Calculated properties

L11 CuPt (R-3m), pressurized to 15 GPa by r2SCAN meta-GGA (remark: doubtful) → N(E) within ~0.2 eV of E_F 0.367 states/eV per atom
blue gold (In2Au) by DFT (PBEsol) → N(E) within ~0.2 eV of E_F 0.347 states/eV per atom, Fermi velocity averaged over the Fermi surface 11.40 10⁵ m/s, polarization-averaged intraband plasma energy 7.397 eV, orientationally averaged ρλ figure of merit 11.14 10⁻¹⁶ Ω m²
rock-salt PbS by rev-vdW-DF2 → formation enthalpy -0.7 eV per atom [lab value: formation enthalpy = -100.4 kJ/mol (298 K)]
SiC (P3m1), pressurized to 7.5 GPa by DFT (PBEsol) → softest optical mode frequency at q = 0 (negative if unstable) 163.3 cm-1, lattice thermal conductivity (κ_xx + κ_yy + κ_zz)/3 at room temperature 494.6 W/(m K), κ_lat ⊥ c at room temperature 530.4 W/(m K), κ_L along the c axis at room temperature 423.1 W/(m K), average lattice thermal conductivity of the isotopically pure crystal at room temperature 568.3 W/(m K) [lab value: SiC (4H, P63mc) at ambient pressure: thermal conductivity = 345 W/(m K) (single crystal, along c, 300 K, semi-insulating); SiC (6H, P63mc) at ambient pressure: thermal conductivity = 490 W/(m K) (single crystal, in the basal plane, 300 K, high purity); SiC (phase not stated) at ambient pressure: thermal conductivity = 4.9 W/(cm K) (300 K)]